ThCu₄Al₈ in I4/mmm / GGA-PBEsol / electronic DOS in a window of about ±0.4 eV centered on the Fermi energy 0.398 states/eV per atom / Voigt–Reuss–Hill shear modulus 55.35 GPa / polycrystalline Young's modulus (Hill) 142.6 GPa / elastic stiffness constant C11 198.4 GPa / elastic stiffness constant C12 70.19 GPa / elastic stiffness constant C13 73.73 GPa
HfZrTi₂Se₈ in Pmm2, +2% biaxial strain parallel to (001), zero out-of-plane strain / GGA-PBEsol (remark: doubtful: the average over energy may be far from the value at the Fermi level itself, and can even change the other way) / electronic DOS in a window of about ±0.4 eV centered on the Fermi energy 0.328 states/eV per atom
NbSeTe in P3m1 / LDA (remark: doubtful) / electronic DOS in a window of about ±0.4 eV centered on the Fermi energy 0.801 states/eV per atom
V₂WMoTe₈ in Pmm2 / rev-vdW-DF2 (remark: doubtful) / electronic DOS in a window of about ±0.4 eV centered on the Fermi energy 0.542 states/eV per atom